Compound & Method & Remark & Result \\
\hline
Al(C2H5)3Cl* + RuCl(CO)3* -> Al(C2H5)2Cl* + Ru(C2H5)Cl(CO)3* on Al/Ru-terminated RuAl (110) & harmonic transition-state theory on optB88-vdW//rev-vdW-DF2 & the same calculation in rev-vdW-DF2 missed its lab check on barriers; a bond is so stretched that an adsorbate may be little more than its pieces; a lower path, on which other bonds change too, may exist; the barrier may be far too high, as the path may not begin at the reactant's lowest pose; only an estimate, as no saddle converged & common logarithm of the rate constant of the forward reaction in s⁻¹ per site, at 200 °C and unit coverages -8.1; common logarithm of the rate constant of the forward reaction in s⁻¹ per site, at 300 °C and unit coverages -4.6; common logarithm of the rate constant of the forward reaction in s⁻¹ per site, at 400 °C and unit coverages -2.1 \\
SiBr(CH3)2(a) → Si(CH3)2(a) + Br(a) on the W(110) facet & harmonic transition-state theory on rev-vdW-DF2 & this method missed its lab check on barriers & log10 of the rate constant of the forward reaction in s⁻¹ at 200 °C 11.8; log10 of the rate constant of the forward reaction in s⁻¹ at 300 °C 11.8; log10 of the rate constant of the forward reaction in s⁻¹ at 400 °C 11.8; log10 of the reverse rate constant in s⁻¹ at 300 °C, per site at unit coverages -13.1 \\